Simulation summary

## Cd4SSeTe2 (P3m1), +2% uniaxial strain along [0001], other dimensions held
HSE06 results
calculated bandgap: 0.61 eV

## monoclinic Bi2AgMg4Sb3 (Pm, No. 6)
HSE06+D3(BJ) results
calculated bandgap: 0.00 eV

## wurtzite aluminum phosphide (P63mc, No. 186), pressurized to 8 GPa
LDA results
calculated bandgap: 1.71 eV
lab value: AlP (cubic, F-43m) at ambient pressure: band gap 2.42 eV

## monoclinic In2SeS (Pm, No. 6), ordering with Pm symmetry, 50% of pairs unlike
HSE06@PBE results
calculated bandgap: 1.15 eV

## RbMgLaMoO6 (F-43m)
revTPSS results
calculated bandgap: 2.00 eV

## rhombohedral Ba2PCl (R-3m, No. 166)
HSE06@PBE results
calculated bandgap: 1.82 eV

## Hf3ZrS6Se2 (Cm), -1.2% biaxial strain in the (100) plane
vdW-DF-C09 results
calculated bandgap: 0.22 eV

## orthorhombic FeMo2 (Fmmm, No. 69), +3% axial strain along [001] at fixed cross-section
PBE results
calculated bandgap: 0.00 eV